Computed values

Task: estimate the transition-state theory on rev-vdW-DF2//r²SCAN+rVV10 result for MoF6 adsorbed on H-passivated Ge(100)-2×1 with each dimer atom bonded to one H (surface cell area 1.28 nm²) (remark: not checked against measurements; an electron probably moves on adsorption).
Answer: Arrhenius activation energy of molecular desorption (250 °C) 0.55 eV, log10 of the rate constant of molecular desorption in s⁻¹ (150 °C) 8.1, log10 of the rate constant of molecular desorption in s⁻¹ (250 °C) 9.4, log10 of the rate constant of molecular desorption in s⁻¹ (350 °C) 10.2 and log10 of the rate constant of molecular desorption in s⁻¹ (450 °C) 10.8

Q: What does transition-state theory on rev-vdW-DF2//r²SCAN+rVV10 give for the reaction [C4H10O3P]* + Ru(tmm)(CO)3 → [C4H10O3P]Ru(tmm)(CO)2* + CO (Ru(tmm)(CO)3 = tricarbonyl(trimethylenemethane)ruthenium) at a full inhibitor layer of butylphosphonic acid (bound by BuPO3H2 → PC4H10O3* + ½ H2; 5.4 per nm²) on bare Cu(111) (1.48 nm² cell, gas at 10 Pa) (remark: not checked against measurements; from a constrained structure, not a true saddle; the final products' energy is unknown; with estimated vibrations)?
A: The log10 of the net rate per site in s⁻¹, ignoring competing reactions (150 °C) is -65.6, the log10 of the net rate per site in s⁻¹, ignoring competing reactions (250 °C) is -53.3 and the log10 of the net rate per site in s⁻¹, ignoring competing reactions (350 °C) is -44.9.

Q: What does transition-state theory on HSE06-D3(BJ)//r²SCAN+rVV10 give for the reaction Ru(cymene)(chd·H)* + H2 → RuH(cymene)(chd·H)* + H* (with that H on an atom that held the fragment) on amorphous SiO2 with 4.1 OH per nm², carrying the product of O-H* + Ru(cymene)(chd) → O-Ru(cymene)(chd·H)* (1.45 nm² cell, gas at 10 Pa) (remark: not checked against measurements; a lower path may exist; a product has no bond to the surface, and might desorb; one patch of a glass that a learned potential made; other bonds change too; the precursor's own reaction is doubtful; the slab has a lower form)?
A: The log10 of the reverse rate constant in s⁻¹ (250 °C) is -2.5.

Q: What does transition-state theory on rev-vdW-DF2//r²SCAN+rVV10 give for the reaction Si-H* + SiH3Cl → Si-Cl* + SiH4 on 2×1 reconstruction of the Si0.5Ge0.5 (100) surface terminated with one hydrogen per dimerized atom (supercell area 1.22 nm², p_gas = 10 Pa) (remark: this method missed its lab check on sticking probabilities; one random arrangement of the alloy; with estimated vibrations)?
A: The log10 of the rate constant of the reaction from the adsorbed state in s⁻¹ (250 °C) is -2.4.

Q: What does transition-state theory on rev-vdW-DF2//r²SCAN+rVV10 give for the reaction MoF6 → MoF5* + F* at a full inhibitor layer of ethanol (bound by EtOH → C2H5O* + ½ H2; 6.7 per nm²) on pristine W(110) (supercell area 1.48 nm², p_gas = 10 Pa) (remark: not checked against measurements; from a constrained structure, not a true saddle; the adsorbed precursor is ionized, so this holds only at about one per cell; the rate leaves out the wait in a deeper state, so may be far too fast; the top may be a constrained point on the way into the layer; with estimated vibrations)?
A: The log10 of the net rate per site in s⁻¹, ignoring competing reactions (250 °C) is 2.2, the log10 of the net rate per site in s⁻¹, ignoring competing reactions (400 °C) is 1.6 and the log10 of the net rate per site in s⁻¹, ignoring competing reactions (550 °C) is -0.8.

Task: estimate the RPBE//r²SCAN+rVV10 result for H2 adsorbed on a full inhibitor layer of N,N-dimethylaniline (bound by PhNMe2 → C8H10N* + ½ H2; 2.2 per nm²) on bare TiN(100) (1.78 nm² cell) (remark: r2SCAN+rVV10 missed its lab check on layers' densities and losses).
Answer: molecular adsorption energy (negative if bound) 0.06 eV

Q: What does transition-state theory on optB88-vdW//r²SCAN+rVV10 give for the reaction [C2H5O]* + MoCl5 → Cl* + [C2H5O]MoCl4* at a full inhibitor layer of ethanol (bound by EtOH → C2H5O* + ½ H2; 5.4 per nm²), less one molecule per cell, on pristine Co(0001) (supercell area 1.47 nm², p_gas = 10 Pa) (remark: not checked against measurements; from a constrained structure, not a true saddle; its electronic state is in doubt; the reference layer relaxed to a lower form; with estimated vibrations)?
A: The Arrhenius activation energy of the reaction from the adsorbed state (400 °C) is 1.27 eV, the log10 of the rate constant of the reaction from the adsorbed state in s⁻¹ (400 °C) is 3.7, the log10 of the reverse rate constant in s⁻¹ (400 °C) is 0.4 and the log10 of the forward rate per site in s⁻¹, ignoring the reverse reaction (400 °C) is 3.5.

Task: estimate the transition-state theory on HSE06-D3(BJ)//r²SCAN+rVV10 result for the reaction [C3H4F3S]* + HfCl4 → Cl* + [C3H4F3S]HfCl3 at a full inhibitor layer of CF3C2H4SH (bound by CF3C2H4SH + OH* → C3H4SF3* + H2O; 3.3 per nm²), less one molecule per cell, on amorphous HfO2 with 6.7 OH/nm² (supercell area 1.19 nm², p_gas = 10 Pa) (remark: not checked against measurements; from a constrained structure, not a true saddle; one patch of a glass that a learned potential made; the constraint may raise the top; the products lie above the transition state; with estimated vibrations).
Answer: log10 of the rate constant of the reaction from the adsorbed state in s⁻¹ (250 °C) -4.3

Task: estimate the transition-state theory on ωB97M-V//r²SCAN+rVV10 result for the reaction Ru(cymene)(chd·H)* + H2 → RuH(cymene)(chd·H)* + H* (with that H on an atom that held the fragment) on amorphous Si3N4 with 4.3 NH2 and 4.3 NH per nm², carrying the product of N-H* + Ru(cymene)(chd) → N-Ru(cymene)(chd·H)* (supercell area 1.16 nm², p_gas = 10 Pa) (remark: not checked against measurements; a lower path may exist; its edge-sharing tetrahedra may be unusually reactive; one patch of a glass that a learned potential made; the reference surface relaxed to a lower form; the slab has a lower form; the surface rearranged as it relaxed; with estimated vibrations).
Answer: log10 of the rate constant of the reaction from the adsorbed state in s⁻¹ (250 °C) 2.8

Q: What does transition-state theory on rev-vdW-DF2//r²SCAN+rVV10 give for the reaction Mo(CO)6 → MoC6O6* (in which the surface's O-H bond parts) on wurtzite-phase ZnO(0001) hydroxylated to a coverage of 5.6 bridge-bonded OH per nm² (supercell area 1.08 nm², p_gas = 10 Pa) (remark: this method missed its lab check on sticking probabilities; the polar slab has an unscreened field)?
A: The Arrhenius activation energy of the reaction from the adsorbed state (250 °C) is 0.23 eV, the log10 of the rate constant of the reaction from the adsorbed state in s⁻¹ (250 °C) is 9.8, the log10 of the reverse rate constant in s⁻¹ (250 °C) is 3.9 and the log10 of the forward rate per site in s⁻¹, ignoring the reverse reaction (250 °C) is -0.9.

Task: estimate the HSE06-D3(BJ)//r²SCAN+rVV10 result for the reaction Ru(dmpd)2 → Ru(dmpd)* + dmpd* (Ru(dmpd)2 = bis(2,4-dimethylpentadienyl)ruthenium) on amorphous Al2O3 with 7.2 OH/nm² (surface cell area 2.22 nm²) (remark: r2SCAN+rVV10 missed its lab check on barriers; a higher saddle may lie on the way; an approximate top, which may be no true saddle; one patch of a glass that a learned potential made; other bonds change too; the slab has a lower form).
Answer: activation barrier (from the adsorbed state) 2.83 eV and transition-state energy (relative to the separated reactants) 1.54 eV

Q: What does transition-state theory on r²SCAN+rVV10 give for (1,3-cyclohexadiene)(methylcyclopentadienyl)iridium adsorbed on pristine Ru(0001) (surface cell area 1.01 nm²) (remark: crowded by its periodic images; the adsorbed molecule has a nearly broken bond)?
A: The Arrhenius activation energy of molecular desorption (250 °C) is 3.84 eV, the log10 of the prefactor of molecular desorption in s⁻¹ (250 °C) is 19.6, the log10 of the rate constant of molecular desorption in s⁻¹ (150 °C) is -26.2, the log10 of the rate constant of molecular desorption in s⁻¹ (250 °C) is -17.4, the log10 of the rate constant of molecular desorption in s⁻¹ (350 °C) is -11.5 and the log10 of the rate constant of molecular desorption in s⁻¹ (450 °C) is -7.3.

Task: estimate the transition-state theory on r²SCAN+rVV10 result for the reaction O-H* + Ru(EtCp)2 → O-Ru(EtCp)* + EtCpH (Ru(EtCp)2 = bis(ethylcyclopentadienyl)ruthenium) at a full inhibitor layer of (dimethylamino)trimethylsilane (bound by SiMe3(NMe2) + H* → SiC3H9* + C2H7N; 2.7 per nm²), less one molecule per cell, on OH-terminated a-MoO3 (4.1 OH/nm²) as a model for molybdenum native oxide (supercell area 1.46 nm², p_gas = 10 Pa) (remark: not checked against measurements; a lower path may exist; from a constrained structure, not a true saddle; one patch of a glass that a learned potential made; with estimated vibrations).
Answer: log10 of the net rate per site in s⁻¹, ignoring competing reactions (150 °C) -17.3, log10 of the net rate per site in s⁻¹, ignoring competing reactions (250 °C) -14.2 and log10 of the net rate per site in s⁻¹, ignoring competing reactions (350 °C) -12.1

Q: What does transition-state theory on optB88-vdW//r²SCAN+rVV10 give for tricarbonyl(trimethylenemethane)ruthenium adsorbed on a full inhibitor layer of aniline (bound by aniline → C6H6N* + ½ H2; 3.4 per nm²), less one molecule per cell, on bare W-terminated WC(0001) (surface cell area 0.88 nm²) (remark: not checked against measurements; the layer has a lower form; with estimated vibrations)?
A: The Arrhenius activation energy of molecular desorption (250 °C) is 1.88 eV, the log10 of the rate constant of molecular desorption in s⁻¹ (150 °C) is -2.2, the log10 of the rate constant of molecular desorption in s⁻¹ (250 °C) is 2.1 and the log10 of the rate constant of molecular desorption in s⁻¹ (350 °C) is 5.0.

Q: What does transition-state theory on HSE06-D3(BJ)//r²SCAN+rVV10 give for the reaction O-H* + Ru(PhEt)(Et-chd) → O-Ru(Et-chd)(PhEt·H)* (Ru(PhEt)(Et-chd) = (1-ethyl-1,4-cyclohexadiene)(ethylbenzene)ruthenium) on amorphous WO3 with 4.1 OH per nm² (a model of tungsten's native oxide) (1.46 nm² cell, gas at 10 Pa) (remark: r2SCAN+rVV10 missed its lab check on sticking probabilities; a lower path may exist; an electron probably moves on adsorption; crowded by its periodic images; its electronic state is in doubt; one patch of a glass that a learned potential made; the adsorbed molecule is an ion; with estimated vibrations)?
A: The log10 of the rate constant of the reaction from the adsorbed state in s⁻¹ (250 °C) is 7.1.

Task: estimate the r²SCAN+rVV10 result for the reaction O-H* + Hf(NMe2)4 → O-Hf(NMe2)3* + HNMe2 (Hf(NMe2)4 = tetrakis(dimethylamido)hafnium) at a full inhibitor layer of bis(dimethylamino)dimethylsilane (bound by SiMe2(NMe2)2 + H* → SiC4H12N* + C2H7N; 2.8 per nm²), less one molecule per cell, on wurtzite-type CoO(0001) surface with a bridging OH coverage of 5.7 nm⁻² (model of the native oxide of Co) (surface cell area 1.40 nm²) (remark: not checked against measurements; from a constrained structure, not a true saddle).
Answer: transition-state energy (relative to the separated reactants) -0.47 eV and activation barrier (from the adsorbed state) 0.35 eV

Q: What does rev-vdW-DF2//r²SCAN+rVV10 give for the reaction C8H17S* → C8H16 + SH* at a full inhibitor layer of 1-octanethiol (bound by OctSH → C8H17S* + ½ H2; 5.9 per nm²) on pristine Mo(110) (surface cell area 1.54 nm²) (remark: r2SCAN+rVV10 missed its lab check on layers' densities and losses; a higher saddle may lie on the way)?
A: The activation barrier is 1.93 eV.

Q: What does r²SCAN+rVV10 give for the reaction [C4H9S]* + Hf(NMe2)4 → NMe2* + [C4H9S]Hf(NMe2)3 (Hf(NMe2)4 = tetrakis(dimethylamido)hafnium) at a full inhibitor layer of butanethiol (bound by BuSH + NH2* → C4H9S* + NH3; 3.4 per nm²), less one molecule per cell, on NH2- and H-passivated Si(100)-(2×1) with one of each on every dimer and the NH2 groups lined up on a single side of the row (surface cell area 1.18 nm²) (remark: not checked against measurements; from a constrained structure, not a true saddle)?
A: The transition-state energy (relative to the separated reactants) is 0.09 eV and the activation barrier (from the adsorbed state) is 0.94 eV.

Task: estimate the optB88-vdW//r²SCAN+rVV10 result for the reaction [C6H5N]H* + Hf(NMe2)4 → [C6H5N]Hf(NMe2)3* + HNMe2 (Hf(NMe2)4 = tetrakis(dimethylamido)hafnium) at a full inhibitor layer of aniline (bound by aniline → C6H6N* + H*; 2.7 per nm²), less one molecule per cell, on unpassivated (010)-oriented NiSi (Pnma axes, with b the smallest lattice constant) (surface cell area 1.13 nm²) (remark: not checked against measurements; the slab has a lower form).
Answer: transition-state energy (relative to the separated reactants) -0.75 eV, activation barrier (from the adsorbed state) 0.61 eV, reaction energy (from the separated reactants to the adsorbed products) -1.59 eV and reaction energy (from the separated reactants to the separated products) -1.58 eV

Q: What does transition-state theory on optB88-vdW//r²SCAN+rVV10 give for the reaction RuO4 → RuO3* + O* (with further changes of bonds) on bare CoSi2(111), ending in a Si-Co-Si trilayer (1.10 nm² cell, gas at 10 Pa) (remark: r2SCAN+rVV10 missed its lab check on sticking probabilities; a higher saddle may lie on the way; a structure isn't fully relaxed; other bonds change too)?
A: The log10 of the reverse rate constant in s⁻¹ (250 °C) is 2.4 and the log10 of the reaction probability per collision (250 °C) is 0.0.

Task: estimate the rev-vdW-DF2//r²SCAN+rVV10 result for (1,3-cyclohexadiene)(p-cymene)ruthenium adsorbed on m-ZrO2(-111) hydroxylated with 4.5 bridging OH nm⁻² (surface cell area 1.33 nm²) (remark: not checked against measurements).
Answer: molecular adsorption energy (negative if bound) -0.95 eV

Task: estimate the optB88-vdW//r²SCAN+rVV10 result for the reaction Ru(EtCp)* + H2 → RuH* + EtCpH on Cu2O(100) with 5.6 bridging OH per nm² (a model of copper's native oxide), carrying the product of O-H* + Ru(EtCp)(NC4H4) → O-Ru(EtCp)* + pyrrole (surface cell area 1.43 nm²) (remark: not checked against measurements; the precursor's own reaction is doubtful).
Answer: reaction energy (from the separated reactants to the adsorbed products) 0.31 eV, reaction energy (from the separated reactants to the separated products) 2.91 eV and desorption energy of the gaseous product 2.59 eV

Task: estimate the RPBE//r²SCAN+rVV10 result for the reaction MoF6 → MoF5* + F* on disordered RuO2 on Ru(0001) with an OH density of 3.8 nm⁻² (ruthenium native-oxide model) (surface cell area 1.57 nm²) (remark: r2SCAN+rVV10 missed its lab check on barriers; a structure isn't fully relaxed; an approximate top, which may be no true saddle; an unconfirmed saddle; its electronic state is in doubt; one patch of a glass that a learned potential made; the saddle may be that of another motion).
Answer: transition-state energy (relative to the separated reactants) 0.89 eV